First-principles data

| crystal | case | functional | remark | trace of the relaxation volume tensor for q = -1, EF at the VBM [Å3] | Ω_rel for q = -1 with EF at the conduction-band minimum [Å3] |
|---|---|---|---|---|---|
| hafnon (hafnium silicate) | Co-on-Hf substitution, ground-state configuration in each charge state | DD-r2SCAN | not checked against measurements | -3.6 | -7.5 |